Simulation summary

Crystal, Symmetry, System, Method, Remark, Result
WGeSi, I4mm, -, LDA, -, DOS at EF 0.117 states/eV per atom
Hf3NbC4, "Pm-3m, #221", at 4 GPa, LDA, doubtful, DOS at EF 0.198 states/eV per atom
InBi, "Pmmn, #59", -, LDA, -, DOS at EF 0.427 states/eV per atom; average band velocity magnitude at EF 10.70 10⁵ m/s
VWC2, "P-6m2, #187", -, GGA-PBEsol, -, DOS at EF 0.530 states/eV per atom; average band velocity magnitude at EF 4.735 10⁵ m/s
Mn3Pd3AsP2, "P-62m, #189", in the Mn3Ni3AsP2 lattice, GGA-PBE, -, DOS at EF 0.597 states/eV per atom; spin polarisation near the Fermi level -55.49 %; max. atomic spin moment ms 2.421 μ_B
dhcp Au, -, -, LDA, -, DOS at EF 0.298 states/eV per atom
SrZr3O6, "P4/mmm, #123", -, r2SCAN+rVV10, -, DOS at EF 0.557 states/eV per atom
ZnSiPBi, R3m, -, GGA-PBE, -, DOS at EF 0.660 states/eV per atom; average band velocity magnitude at EF 5.043 10⁵ m/s
MoN, "P63/mmc, #194", (0001) in-plane biaxial strain of +1%, GGA-PBEsol, -, DOS at EF 0.387 states/eV per atom; strain-induced change in total energy 4.336 meV per atom; average in-plane stress (tensile positive) 7.292 GPa
VN, P63/mmc, -, WC, -, DOS at EF 0.556 states/eV per atom; average band velocity magnitude at EF 2.413 10⁵ m/s
SrCuNiAs2, "I-4m2, #119", uniaxial strain ε = +3% along [100], GGA-PBE, -, DOS at EF 0.335 states/eV per atom
Fe, "Fm-3m, #225", -, GGA-PBE, doubtful, DOS at EF 1.724 states/eV per atom; average band velocity magnitude at EF 3.599 10⁵ m/s